Simulation summary

1. Y₃Sc₂Ga₂N₇ in No. 166: DFT-PBEsol bulk modulus K 190 GPa
2. PtPbF₆ in No. 148: PET-MAD-S 1.6 (machine-learned potential) bulk modulus K 22 GPa
3. ordered Ga₀.₂₅Al₀.₇₅Sb₀.₇₅As₀.₂₅ in No. 25: DFT-PBEsol bulk modulus K 57 GPa
4. Sn4SSe2Te in Cmmm: DFT-r2SCAN bulk modulus K 52 GPa
5. MoNb₅N₆ in No. 189: PET-OMat-S (machine-learned potential) bulk modulus K 329 GPa
6. ordered Mg₀.₅Hg₀.₅SnAs₂ in No. 82: PET-OMat-S (machine-learned potential) bulk modulus K 45 GPa
7. KHCl₂ in No. 166: DFT-PBEsol bulk modulus K 12 GPa
8. Ti₂MoSn in No. 40: MACE-MPA-0 (machine-learned potential) bulk modulus K 147 GPa
9. Hg5S4Te in I-4m2: PET-OMAD-S (machine-learned potential) bulk modulus K 53 GPa
10. CuPd in No. 187: DFT-PBEsol bulk modulus K 185 GPa
11. Hf3Ni in P4/mmm: MACE-MPA-0 (machine-learned potential) bulk modulus K 114 GPa
12. Hf₆NiGa₂ in No. 189: DFT-PBEsol bulk modulus K 129 GPa